Crystal  Symmetry  Functional  Bulk modulus B_0 [GPa]
tetragonal Nd₄CuMn₃P₃O₄Te  P4/nmm  r2SCAN meta-GGA  80
SrTiF6  R-3m  r2SCAN meta-GGA  68
tetragonal NaTh₂AgSb₂O₂  P4̄m2  r2SCAN meta-GGA  85
MoF4  P63/m  r2SCAN+U+rVV10  27
orthorhombic Sc₄O  Cmce  r2SCAN meta-GGA  80
hexagonal Os₂Si  P6₃/mmc  r2SCAN meta-GGA  330
hexagonal Ti₆Cr₆SnGe₅  P6̄2m  r2SCAN meta-GGA  117
Li5Fe3Zr2Ti2O15  C2/c  r2SCAN meta-GGA  101